Simulation summary

Q: What does HSE give for Cs4RbCuSb2 (space group R-3m) (+1% uniaxial strain along [1-100])?
A: The average volume per atom is 45.1 Å3/atom.

Q: What does LDA give for the Cr-Au compound CrAu4 (space group I4/m)?
A: The total magnetic moment per atom is 0.73 μB/atom.

Q: What does LDA give for the Au-In-Sn compound Au3InSn3 (space group R-3)?
A: The N(E) within ~0.4 eV of E_F is 0.423 states/eV per atom.

Q: What does GFN1-xTB (tight binding) give for AgCu7 (space group P2/m)?
A: The average volume per atom is 14.6 Å3/atom.

Task: estimate the rVV10 result for LaAg2SbTe3S (space group Pm) (same cell size and shape as Na2LaSbTe3S).
Answer: calculated E_gap 0.21 eV

Task: estimate the BLYP result for Tl2VSCl5 (space group I4mm).
Answer: ΔE_f -1.18 eV per atom

Task: estimate the GGA-PBEsol result for Fe5Si7 (iron silicide) (space group I4mm) (biaxially strained by -3% in the (001) plane) (remark: doubtful).
Answer: E_strain 21.82 meV/atom

Q: What does HSE06+D3 give for TlInCl6 (thallium indium chloride) (space group C2) (biaxially strained by -2.4% in the (001) plane)?
A: The unit-cell parameter a is 6.397 angstrom, the unit-cell edge length b is 11.07 angstrom, the c is 6.596 angstrom, the D_calc is 3.989 g/cc, the mean distance to the closest neighbouring atom is 2.529 angstrom and the smallest first-neighbour distance of chlorine is 2.520 angstrom.